DFT results

formula  symmetry  case  method  remark  result
oxygen interstitial near the heterointerface of an amorphous HfO₂ film on amorphous InGaZn₄O₇  -  2.8 Å into the amorphous InGaZn4O7 from interface 1, bonded to 1 In + 1 O + 1 Zn at charge +1, bonded to 1 Ga + 3 Zn at charge -2, Fermi level at the VBM of amorphous InGaZn4O7, against O2 molecules  r²SCAN  one site in one model; not checked against measurements  formation energy of the defect with charge q = +1 0.69 eV; formation energy of the defect with charge q = 0 0.83 eV
bulk solid phase of LaF₃  P-3c1  etch reaction LaF3(s) + N2H4(g) → LaF3(N2H4)(g)  HSE06-D3(BJ)//r2SCAN+rVV10  only r2SCAN+rVV10 has a lab check's verdict  ΔE_overall per atom removed 3.35 eV
second intermediate in the aqueous oxidation of the Ga-Sb bond of GaCl2(H2O)-SbH2 (a cluster model of GaSb) by Br2  -  3 further explicit waters, etchant at 1 mol/L, multistep oxidation; at this point: with the bond whole and no new group other than water on the metal after the oxidant has split  B3LYP-D4/C-PCM  -  Ga–Sb(leaving group) distance 2.697 angstrom
Ne + Ir system (two neutral atoms in free space)  -  lowest state identified, atoms colliding head-on, vs. initial relative kinetic energy  scalar-relativistic Hartree-Fock  not checked against measurements  minimum internuclear distance at a collision energy of 300 eV 0.733 angstrom; minimum internuclear distance at a collision energy of 1000 eV 0.521 angstrom; minimum internuclear distance at a collision energy of 3000 eV 0.3563 angstrom
bare Ru(0001) surface  -  reaction [C2H5O]* + RuCp2 → C5H5* + [C2H5O]Ru(C5H5) (RuCp2 = bis(cyclopentadienyl)ruthenium) at a full inhibitor layer of ethanol (bound by EtOH → C2H5O* + ½ H2; 5.7 per nm²), less one molecule per cell,, 1.57 nm² periodic slab, gas held at 10 Pa  transition-state theory on r2SCAN+rVV10  not checked against measurements; a lower path may exist; an inhibitor lifts off the surface, over an unknown barrier; from a constrained structure, not a true saddle; the separated products may be too high; with estimated vibrations  log₁₀ of the net reaction rate per surface site (s⁻¹) at 150 °C, side reactions ignored -13.7; log₁₀ of the net reaction rate per surface site (s⁻¹) at 250 °C, side reactions ignored -11.2; log₁₀ of the net reaction rate per surface site (s⁻¹) at 350 °C, side reactions ignored -9.4
aqueous cleavage of the As-O bond of As(OH)2-OAs(OH)2 (a cluster model of the native oxide of a III-V compound of As) by OH⁻  -  3 additional explicit H₂O, etchant at 1 mol L⁻¹, alternative pathway (direct, no adduct) rather than the lowest found  r2SCAN-D4/SMD//B3LYP-D4  this method missed its lab check  ΔG‡ at 25 °C (maximum rise in G from the reactants or any prior minimum) 56.2 kJ/mol
amorphous TiO₂ film surface with an areal OH density of 4.1/nm²  -  trimethoxy(propyl)silane adsorbed, 1.46 nm² periodic slab model  transition-state theory on ωB97M-V//r2SCAN+rVV10  not checked against measurements; one patch of a glass that a learned potential made  Arrhenius activation energy Ea,des for desorption of the intact molecule, T = 250 °C 1.32 eV; log10 k_des (k_des in s⁻¹) for desorption of the intact molecule at 150 °C 4.7; log10 k_des (k_des in s⁻¹) for desorption of the intact molecule at 250 °C 7.7; log10 k_des (k_des in s⁻¹) for desorption of the intact molecule at 350 °C 9.7; log10 k_des (k_des in s⁻¹) for desorption of the intact molecule at 450 °C 11.2
oxygen vacancy (V_O) in amorphous indium gallium zinc oxide with In:Ga:Zn = 1:2:1  -  per-site values, averaged  DD-PBE0  a learned potential made the glass; not checked against measurements  Ec − ε(+2/0) 0.62 eV; position of the +2/0 charge-state transition below the conduction band bottom, once each charge state has taken any downhill hop 0.30 eV; E_CBM − E(+2/0) with both charge states at the same site 0.72 eV
gas-phase dissociative electron attachment e⁻ + SiF(NMe2) → Si(NMe2)⁻ + F  -  -  r2SCAN-D4//ωB97X-D3(BJ)  not checked against measurements; a ground state's spin is unsure  Eth (thermochemical, 0 K) 5.92 eV
the reactant complex of the gas-phase abstraction Zn(CH3)2 + CH3 → Zn(CH2)(CH3) + CH4  -  doublet  ωB97X-D3(BJ)  -  length of the C–H bond that is cleaved in the reaction 1.10 angstrom; Mayer bond order of the reaction's scissile C–H bond 0.95; C-H bond distance (bond that forms during the reaction) 3.36 angstrom; Mayer bond order of the C–H bond formed in the reaction 0.00
cubic yttrium sesquioxide  -  molybdenum replacing yttrium, site 8a, first coordination shell 6 × O, average site–O distance 2.28 Å  DD-RSH-CAM  -  nearest-neighbor Mo-O distance (charge state -1) 2.19 angstrom; displacement of Mo from the lattice site in charge state -1 0.11 angstrom
Mo(CH₂CHCH₂)(CO) adsorbed on the Mo(111) surface  -  -  optB88-vdW//rev-vdW-DF2  the same calculation in rev-vdW-DF2 missed its lab check  E_f (vs. Mo(s), CH₄(g), H₂O(g), H₂(g)) 2.36 eV